DFT results

According to PBEsol on HSE06 geometries, an Ag-on-Hf substitution (Ag_Hf) in monoclinic HfO2 in P2_1/c (charge +2, spin 1/2, about C1 symmetry, nucleus: Hf with 7 O at 2.01 to 2.28 Å, 2.2 Å from the atom with the most spin, mean of 2 alike) (remark: the isotropic part lacks core polarization) has an isotropic hyperfine coupling constant of ¹⁷⁷Hf of -11.1 MHz and a dipolar ¹⁷⁷Hf hyperfine coupling constant T (A∥ = a_iso + 2T) of 0.56 MHz.